DFT results

Within r2SCAN on HSE06 geometries, a Zn-site vacancy in wurtzite ZnO (charge 0, spin 1, about Cs symmetry, nucleus: Zn with 4 O at 1.94 to 2.00 Å, 2.0 Å from the atom with the most spin, mean of 2 alike, the higher in isotropic coupling's size of 2 such) is found to have a ⁶⁷Zn quadrupolar coupling constant CQ of 12.9 MHz and a spin density integrated over the atom's Voronoi cell of 0.012 electrons.
The complex formed by a Ga-site vacancy and an O-site vacancy in InGaZnO4 in P2/m (Ga and Zn ordered in rows, charge 0, spin 1/2, on the O site with 2 Ga and 2 Zn at a mean 1.99 Å, about C1 symmetry, nucleus: Zn with 4 O at 1.96 to 1.99 Å, 1.99 Å from the atom with the most spin) was studied in DD-PBE0 on HSE06 geometries, where its ⁶⁷Zn quadrupolar coupling constant CQ equals 10.3 MHz and its spin density integrated over the atom's Voronoi cell equals 0.003 electrons.